{"formula": "Ti2B", "sg": "C2/m", "xc": "r2SCAN", "Ti–neighbour distance averaged over the 3 closest atoms [Å]": 2.348}